First-principles data

Within r2SCAN+SOC, Y4SnPTe2 (Cmmm) (P2/m site ordering, fraction of unlike pairs = 62%) (remark: doubtful: it includes the strain energy of another functional's geometry) is found to have a total energy with respect to the P2/m configuration with 46% unlike-atom pairs of 59.69 meV atom⁻¹.